[SevenNet-0 (machine-learned potential)] Ca3Pt4Si2 (C2/m): Voigt–Reuss–Hill shear modulus = 19.59 GPa, E_Hill = 54.23 GPa, VRH Poisson's ratio = 0.384, polycrystalline longitudinal sound velocity = 3.483 km/s, aggregate shear-wave velocity VS = 1.511 km/s, ΘD (elastic) = 185.4 K
[PET-OMat-S (machine-learned potential)] Fe₄NiAl₃ (Cmmm, #65): Voigt–Reuss–Hill shear modulus = 52.49 GPa, E_Hill = 138.5 GPa, highest zone-center phonon frequency of the computed cell = 386.3 cm^-1, VRH Poisson's ratio = 0.319, polycrystalline longitudinal sound velocity = 5.519 km/s, aggregate shear-wave velocity VS = 2.845 km/s
[r²SCAN] CsRbSe (P4/nmm, #129): Voigt–Reuss–Hill shear modulus = 5.83 GPa, E_Hill = 15.39 GPa, stiffness matrix element C11 = 21.75 GPa, stiffness matrix element C12 = 11.83 GPa, stiffness matrix element C13 = 9.57 GPa, stiffness matrix element C33 = 23.46 GPa
[PBEsol] TeSe5 (C2): Voigt–Reuss–Hill shear modulus = 19.97 GPa, E_Hill = 49.62 GPa, VRH Poisson's ratio = 0.242, polycrystalline longitudinal sound velocity = 3.197 km/s, aggregate shear-wave velocity VS = 1.864 km/s
[PET-MAD-S 1.6 (machine-learned potential)] BaIr₂Sn₂ (I4/mmm, #139): Voigt–Reuss–Hill shear modulus = 40.30 GPa, E_Hill = 102.4 GPa, stiffness matrix element C11 = 138.8 GPa, stiffness matrix element C12 = 50.27 GPa, stiffness matrix element C13 = 55.08 GPa, stiffness matrix element C33 = 86.43 GPa
[rVV10] GeBiTe₃ (P3̄1m, #162): Voigt–Reuss–Hill shear modulus = 12.93 GPa, E_Hill = 33.35 GPa, stiffness matrix element C11 = 57.00 GPa, stiffness matrix element C12 = 19.47 GPa, stiffness matrix element C13 = 16.40 GPa, stiffness matrix element C33 = 30.68 GPa
[PBEsol] KCl: Voigt–Reuss–Hill shear modulus = 10.20 GPa, E_Hill = 25.99 GPa, stiffness matrix element C11 = 45.23 GPa, stiffness matrix element C12 = 6.17 GPa, stiffness matrix element C44 = 6.40 GPa, VRH Poisson's ratio = 0.274 [experimental value: shear modulus 10.5 GPa (isotropic-solid value), Young's modulus 24 GPa (single crystal, 298 K, forged), C11 40.95 GPa (sylvite, single crystal, 298 K), C12 7 GPa (NaCl structure, 298 K, adiabatic), C44 6.3 GPa (NaCl type, single crystal, 298 K), Poisson's ratio 0.29 (rocksalt)]
[MACE-MPA-0 (machine-learned potential)] V₂Pd₃ (I4/mmm, #139): Voigt–Reuss–Hill shear modulus = 65.67 GPa, E_Hill = 173.1 GPa, stiffness matrix element C11 = 270.5 GPa, stiffness matrix element C12 = 69.56 GPa, stiffness matrix element C13 = 121.5 GPa, stiffness matrix element C33 = 265.7 GPa
[PET-MAD-S 1.6 (machine-learned potential)] RuPd3SiGe3 (Pm): Voigt–Reuss–Hill shear modulus = 42.85 GPa, E_Hill = 115.4 GPa, highest zone-center phonon frequency of the computed cell = 357.6 cm^-1, alloy formation enthalpy from the Pm parent compounds RuPd₃Ge₄ and RuPd₃Si₄ = 14.96 meV per atom, VRH Poisson's ratio = 0.346, polycrystalline longitudinal sound velocity = 4.508 km/s
[PET-OMAD-S (machine-learned potential)] Ba₄Mg₄Pb₃Ge (I4mm, #107): Voigt–Reuss–Hill shear modulus = 17.71 GPa, E_Hill = 43.75 GPa, highest zone-center phonon frequency of the computed cell = 237.8 cm^-1, alloy formation enthalpy from the P4/nmm parent compounds BaMgPb and BaMgGe = 10.63 meV per atom, VRH Poisson's ratio = 0.235, polycrystalline longitudinal sound velocity = 2.961 km/s
[MACE-MPA-0 (machine-learned potential)] Nb₄CuGaC₂ (P6̄m2, #187): Voigt–Reuss–Hill shear modulus = 62.69 GPa, E_Hill = 165.5 GPa, stiffness matrix element C11 = 238.2 GPa, stiffness matrix element C12 = 115.4 GPa, stiffness matrix element C13 = 113.8 GPa, stiffness matrix element C33 = 220.1 GPa
[LDA] CuInCl4 (I-4): Voigt–Reuss–Hill shear modulus = 9.41 GPa, E_Hill = 25.42 GPa, stiffness matrix element C11 = 35.71 GPa, stiffness matrix element C12 = 27.28 GPa
[MACE-MPA-0 (machine-learned potential)] Rb₂SrZn₂Se₃S (Cm, #8): Voigt–Reuss–Hill shear modulus = 10.94 GPa, E_Hill = 27.80 GPa, highest zone-center phonon frequency of the computed cell = 213.6 cm^-1, alloy formation enthalpy from the C2/m parent compounds Rb₂SrZn₂S₄ and Rb₂SrZn₂Se₄ = 9.711 meV per atom, VRH Poisson's ratio = 0.271, polycrystalline longitudinal sound velocity = 2.930 km/s
[MACE-MPA-0 (machine-learned potential)] Mn₂Pd₃ (I4/mmm, #139) (remark: not the ground state): Voigt–Reuss–Hill shear modulus = 33.49 GPa, E_Hill = 93.28 GPa, stiffness matrix element C11 = 162.1 GPa, stiffness matrix element C12 = 128.2 GPa, stiffness matrix element C13 = 142.9 GPa, stiffness matrix element C33 = 151.4 GPa
[PET-OMat-S (machine-learned potential)] Ti₅WRu₆ (Immm, #71): Voigt–Reuss–Hill shear modulus = 98.93 GPa, E_Hill = 257.8 GPa, highest zone-center phonon frequency of the computed cell = 301.0 cm^-1, VRH Poisson's ratio = 0.303, polycrystalline longitudinal sound velocity = 6.006 km/s, aggregate shear-wave velocity VS = 3.194 km/s
[SevenNet-l3i5+D3(BJ) (machine-learned potential)] Cu₂CdSiTe₄ (Pmn2₁, #31): Voigt–Reuss–Hill shear modulus = 17.03 GPa, E_Hill = 46.25 GPa, highest zone-center phonon frequency of the computed cell = 348.0 cm^-1, VRH Poisson's ratio = 0.358, polycrystalline longitudinal sound velocity = 3.610 km/s, aggregate shear-wave velocity VS = 1.697 km/s
[HISS] VSn₂O₆ (C2/m, #12): Voigt–Reuss–Hill shear modulus = 75.48 GPa, E_Hill = 197.5 GPa, highest zone-center phonon frequency of the computed cell = 839.4 cm^-1, maximum spin magnetic moment on a single atom = 0.868 Bohr magnetons, alloy formation enthalpy from the C2/m parent compounds SnO₂ and VO₂ = 12.09 meV per atom, VRH Poisson's ratio = 0.308
[PET-MAD-S 1.6 (machine-learned potential)] TiNb₅C₂As₂ (Amm2, #38): Voigt–Reuss–Hill shear modulus = 88.72 GPa, E_Hill = 227.9 GPa, highest zone-center phonon frequency of the computed cell = 643.6 cm^-1, alloy formation enthalpy from the Cmcm parent compounds Nb₃CAs and Ti₃CAs = -14.58 meV per atom, VRH Poisson's ratio = 0.285, polycrystalline longitudinal sound velocity = 6.141 km/s
[MACE-MPA-0 (machine-learned potential)] Ni₈ZnSi₂ (Immm, #71): Voigt–Reuss–Hill shear modulus = 68.42 GPa, E_Hill = 181.9 GPa, VRH Poisson's ratio = 0.329, polycrystalline longitudinal sound velocity = 5.851 km/s, aggregate shear-wave velocity VS = 2.952 km/s, ΘD (elastic) = 438.3 K
[PET-MAD-S 1.6 (machine-learned potential)] ZrTi2MoGe2 (P4mm): Voigt–Reuss–Hill shear modulus = 55.55 GPa, E_Hill = 146.8 GPa, stiffness matrix element C11 = 173.8 GPa, stiffness matrix element C12 = 134.9 GPa, stiffness matrix element C13 = 90.16 GPa, stiffness matrix element C33 = 261.3 GPa
[PET-MAD-S 1.6 (machine-learned potential)] RbCaF₃ (P4/mbm, #127): Voigt–Reuss–Hill shear modulus = 27.46 GPa, E_Hill = 70.23 GPa, stiffness matrix element C11 = 80.03 GPa, stiffness matrix element C12 = 41.05 GPa, stiffness matrix element C13 = 29.58 GPa, stiffness matrix element C33 = 118.2 GPa [experimental value: RbCaF3 (cubic perovskite, Pm-3m): shear modulus 27.28 GPa (298 K, Hill average of measured single-crystal elastic constants, ultrasonic pulse)]
[MACE-MPA-0 (machine-learned potential)] InGaSbBi (I2₁2₁2₁, #24): Voigt–Reuss–Hill shear modulus = 16.60 GPa, E_Hill = 43.85 GPa, highest zone-center phonon frequency of the computed cell = 187.1 cm^-1, alloy formation enthalpy from the I4̄2d parent compounds In₂SbBi and Ga₂SbBi = 6.213 meV per atom, VRH Poisson's ratio = 0.321, polycrystalline longitudinal sound velocity = 3.177 km/s
[MACE-MPA-0 (machine-learned potential)] Zr5SeS3 (Cm): Voigt–Reuss–Hill shear modulus = 34.19 GPa, E_Hill = 89.92 GPa, highest zone-center phonon frequency of the computed cell = 275.9 cm^-1, alloy formation enthalpy from the I4/m parent compounds Zr₅Se₄ and Zr₅S₄ = 7.482 meV per atom, VRH Poisson's ratio = 0.315, polycrystalline longitudinal sound velocity = 4.771 km/s
[PET-MAD-S 1.6 (machine-learned potential)] BaHBr₂ (P2/m, #10): Voigt–Reuss–Hill shear modulus = 10.65 GPa, E_Hill = 28.10 GPa, VRH Poisson's ratio = 0.319, polycrystalline longitudinal sound velocity = 3.064 km/s, aggregate shear-wave velocity VS = 1.579 km/s, ΘD (elastic) = 171.4 K